DFT results

Crystal & Space group & Case & Method & Remark & Result \\
\hline
K3Lu3SeS5 & P31m & - & HSE06 & - & highest zone-center phonon frequency of the computed cell 272.5 cm^-1; formation energy referenced to the P-3m1 phases of KLuSe2 and KLuS2 3.228 meV/atom \\
ordered Ca3Mg0.5Cd1.5In & I4mm & - & SevenNet-l3i5 (machine-learned potential) & - & highest zone-center phonon frequency of the computed cell 173.1 cm^-1 \\
InSeS2 & P1 & - & rVV10 & - & highest zone-center phonon frequency of the computed cell 326.8 cm^-1; formation energy referenced to the P1 phases of InSe3 and InS3 -1.295 meV/atom \\
ordered Sn0.4Ge0.6Se0.4Te0.4S0.2 & Cm & - & r²SCAN & - & highest zone-center phonon frequency of the computed cell 242.9 cm^-1 \\
Zn2Sn2GeO8 & C2 & - & r²SCAN & - & highest zone-center phonon frequency of the computed cell 700.9 cm^-1 \\
AsP7 & P1 & - & r2SCAN+D3(BJ) & - & highest zone-center phonon frequency of the computed cell 467.9 cm^-1; ΔH_mix from the Cmce end members P and As 14.19 meV/atom \\
Sr2ZnBi2 & Cmc2_1 & - & SevenNet-l3i5+D3(BJ) (machine-learned potential) & doubtful: it relaxed to a cell whose proportions differ from the given one's by over 8% & highest zone-center phonon frequency of the computed cell 141.4 cm^-1 \\
MnTe (manganese(II) telluride) & Cmc2_1 & (100) plane strained biaxially by +1.2% & SevenNet-0+D3(BJ) (machine-learned potential) & - & highest zone-center phonon frequency of the computed cell 184.6 cm^-1 \\
Bi4PdRh & P2/m & - & PET-MAD-S 1.6 (machine-learned potential) & - & highest zone-center phonon frequency of the computed cell 118.5 cm^-1 \\
ordered CsBa0.75Sr0.25Bi & I-42m & - & HSE06 & - & highest zone-center phonon frequency of the computed cell 117.4 cm^-1; formation energy referenced to the P4/nmm phases of CsSrBi and CsBaBi 2.149 meV/atom \\
Al3BAs4 & Amm2 & - & SevenNet-0 (machine-learned potential) & - & highest zone-center phonon frequency of the computed cell 520.0 cm^-1 \\
Zn5NiV4O16 & C2/m & - & HSE06 & - & highest zone-center phonon frequency of the computed cell 926.3 cm^-1; maximum local spin moment 1.743 μ_B; formation energy referenced to the Cmce phases of Zn3V2O8 and Ni3V2O8 1.061 meV/atom \\
LaW2Ge2C & P4/mmm & - & PET-OMAD-S (machine-learned potential) & - & highest zone-center phonon frequency of the computed cell 728.4 cm^-1 \\
ordered HfSi0.5Ge0.5O4 & I-4m2 & - & r2SCAN+D3(BJ) & - & highest zone-center phonon frequency of the computed cell 995.5 cm^-1; formation energy referenced to the I41/amd phases of HfSiO4 and HfGeO4 6.590 meV/atom \\
Au2H2SeS & Cm & - & PET-OMat-S+D3(BJ) (machine-learned potential) & doubtful: it relaxed to a cell whose proportions differ from the given one's by over 8% & highest zone-center phonon frequency of the computed cell 2420 cm^-1; formation energy referenced to the Aem2 phases of AuHS and AuHSe 3.821 meV/atom \\
K2InBiI5Br & P1 & - & HSE06 & - & highest zone-center phonon frequency of the computed cell 118.1 cm^-1; formation energy referenced to the R3 phases of K2InBiBr6 and K2InBiI6 1.599 meV/atom \\
NiO & R-3m & -3% uniaxial strain along [1-100], other dimensions held & rigid-ion Morse (force field) & - & highest zone-center phonon frequency of the computed cell 752.3 cm^-1; strain energy per atom 9.597 meV/atom; uniaxial stress (+ tensile, − compressive) -11.52 GPa \\
Ag2Hf2NbPO10 & C2 & - & PBEsol & - & highest zone-center phonon frequency of the computed cell 1009 cm^-1 \\
Ba2Ca4SeS5 & C2/m & - & PBEsol & - & highest zone-center phonon frequency of the computed cell 269.1 cm^-1; hole effective mass (harmonic mean over directions) 0.465 m₀ \\
SnPb5O8 & P-1 & - & r2SCAN+rVV10 & - & highest zone-center phonon frequency of the computed cell 670.8 cm^-1; formation energy referenced to the P21/c phases of Sn3O4 and Pb3O4 -108.2 meV/atom \\
ordered Si0.5Ge0.5S & Cm & - & r2SCAN+D3(BJ) & - & highest zone-center phonon frequency of the computed cell 551.5 cm^-1; formation energy referenced to the Cmc21 phases of SiS and GeS 10.04 meV/atom \\
zircon-type bismuth orthovanadate & - & - & PBEsol & - & highest zone-center phonon frequency of the computed cell 861.8 cm^-1 \\
Sr2Ta2O7 (strontium pyrotantalate) & C2/m & - & HSE06 & - & highest zone-center phonon frequency of the computed cell 898.8 cm^-1 \\
SrPbBr4 & P2/m & - & LDA & - & highest zone-center phonon frequency of the computed cell 172.8 cm^-1 \\
HfPtS3Se & P3m1 & - & PET-OMAD-S+D3(BJ) (machine-learned potential) & - & highest zone-center phonon frequency of the computed cell 333.5 cm^-1 \\
ordered Mg0.75Hg0.25Te & P-43m & - & PBEsol & - & highest zone-center phonon frequency of the computed cell 263.5 cm^-1 \\
Sc2Te3 (scandium(III) telluride) & C2/c & - & PET-OMAD-S (machine-learned potential) & - & highest zone-center phonon frequency of the computed cell 249.6 cm^-1 \\
Ta2C & P-31m & - & PET-OMAD-S (machine-learned potential) & - & highest zone-center phonon frequency of the computed cell 688.4 cm^-1 \\
NbO2F (niobium dioxyfluoride) & Cc & - & SevenNet-0+D3(BJ) (machine-learned potential) & - & highest zone-center phonon frequency of the computed cell 963.4 cm^-1 \\
Na2Pt2P2SO7 & Cm & - & PBEsol & - & highest zone-center phonon frequency of the computed cell 1038 cm^-1 \\
ordered In0.5Al0.25Ga0.25Te & Cm & - & HSE06 & - & highest zone-center phonon frequency of the computed cell 338.8 cm^-1; formation energy referenced to the Cm phases of InAlTe2 and InGaTe2 0.425 meV/atom \\
ZrSn3O8 & I-42m & - & PBEsol & - & highest zone-center phonon frequency of the computed cell 707.4 cm^-1 \\